Within r²SCAN, tetragonal PdRh8(411) (I4/mmm, No. 139) is found to have an electron work function of 4.92 eV.

Within r²SCAN, orthorhombic Au3BaSb(011) (Cmcm, No. 63) is found to have an electron work function of 3.77 eV.

Within r²SCAN, tetragonal CuTi5Sb2(100) (I4/mcm, No. 140) is found to have an electron work function of 4.19 eV.

hexagonal PtMn3(10-12) (P6_3/mmc, No. 194) was studied in r²SCAN, where its electron work function equals 3.93 eV.

cubic SnZrCu2(110) (Fm-3m, No. 225) was studied in r²SCAN, where its electron work function equals 4.56 eV.

tetragonal AlMn3(111) (I4/mmm, No. 139) was studied in r²SCAN, where its electron work function equals 4.24 eV.

Within r²SCAN, orthorhombic CoMnB3(131) (Cmcm, No. 63) is found to have an electron work function of 4.87 eV.

Within r²SCAN, tetragonal ordered CoGa0.5Al0.5(001) (P4/mmm, No. 123) is found to have an electron work function of 4.52 eV.

The (011) surface of Ti3IrN (Cmcm) was studied in PBEsol, where its electron work function equals 3.93 eV.

monoclinic Co7Fe3(31-2) (C2/m, No. 12) was studied in r²SCAN, where its electron work function equals 4.86 eV.

tetragonal AlGaMn(001) (P4/nmm, No. 129) was studied in r²SCAN, where its electron work function equals 4.32 eV.

The (101) surface of CuPdS2 (P42/mmc) was studied in r²SCAN, where its electron work function equals 5.84 eV.

orthorhombic CuNaSe2(221) (Cccm, No. 66) was studied in r²SCAN, where its electron work function equals 4.21 eV.

triclinic Ga2Mn(100) (P-1, No. 2) was studied in r²SCAN, where its electron work function equals 4.48 eV.

Within r²SCAN, tetragonal GaNiHf4(310) (P4/mcc, No. 124) is found to have an electron work function of 3.87 eV.

monoclinic NiLiO2(111) (C2/m, No. 12) was studied in r²SCAN, where its electron work function equals 4.70 eV.

orthorhombic GaAu(210) (Pnma, No. 62) was studied in PBEsol, where its electron work function equals 4.67 eV.

hexagonal Mn3Ti2Si(0001) (P6_3/mmc, No. 194) was studied in r²SCAN, where its electron work function equals 3.94 eV.

triclinic CuCoLa3(111) (P-1, No. 2) (spin polarization neglected) was studied in r²SCAN, where its electron work function equals 2.58 eV.

Within r²SCAN, the (100) surface of Co2Si (Pnma) is found to have an electron work function of 4.43 eV.

Within r²SCAN, rhombohedral Ga3Co6Mn6Ge(11-26) (R-3m, No. 166) is found to have an electron work function of 4.24 eV.

Within r²SCAN, the (0001) surface of Ag3Au3In (P63/m) is found to have an electron work function of 4.72 eV.

tetragonal Ni4ScAs2(301) (P4_2/mnm, No. 136) (spin polarization neglected) was studied in r²SCAN, where its electron work function equals 4.32 eV.

Within r²SCAN, tetragonal Ni3Ca5(102) (I4/mcm, No. 140) (spin polarization neglected) is found to have an electron work function of 2.93 eV.